Compound; Symmetry; System; Method; Remark; Result
wurtzite MgTe; -; neutral interstitial Li, periodic cell with 36 atoms; SCAN; -; "total spin moment ms of the cell 0.957 μ_B; largest local magnetic moment (spin contribution) 0.077 μ_B"
AuCu3-type LaPb₃; -; -; PBE+D3(BJ); -; bulk modulus B0 54 GPa
MoS₂; -; substitutional P impurity at the S site in a sheet, 7.14% P-doped; HSE06; doubtful; ionisation energy 6.23 eV
Si₂CGe(112̄0) surface; P3m1; t_film = 3.4 Å; PBE; -; ionisation energy 4.89 eV
WMoP2As2; Cm; Te substituting for As (5-fold site), 12.5% Te; LDA; -; D(E) averaged from about 0.4 eV below to about 0.4 eV above EF 0.287 states/eV per atom
Pt₂GeSi; Pmn2₁; -; LDA; -; D(E) averaged from about 0.4 eV below to about 0.4 eV above EF 0.263 states/eV per atom
KNi₂Se₂; I4/mmm; -; LDA; doubtful: it includes the strain energy of another functional's geometry; E_form -0.55 eV per atom
In₃GaAl₂N₆; P3m1; -; LDA; -; "calculated largest spacing between adjacent energy levels near the Fermi level 0.320 eV; calculated HOMO-LUMO gap 0.320 eV"
InGa3P4; P3m1; (11-20) surface, 9.9 Å film; PBEsol; -; ionisation energy 5.35 eV
Ga₂AlAs₃(100) surface; Imm2; t_film = 10.0 Å; r²SCAN+D3(BJ)-ATM; -; calculated Eg^dir 1.601 eV
Cd₄S₃Se; Pmm2; neutral vacant Cd site (next to 4 S), periodic cell with 32 atoms; LDA; doubtful: the moment doesn't fit the electron count, so bands are partly filled on this k-mesh; "total spin moment ms of the cell 0.866 μ_B; largest local magnetic moment (spin contribution) 0.171 μ_B"
NbCoSn half-Heusler(110) surface; -; t_film = 10.4 Å; PBEsol; -; "mean nearest-neighbour distance 2.471 Å; film thickness (nucleus to nucleus) 8.726 Å; shortest interatomic distance 2.367 Å"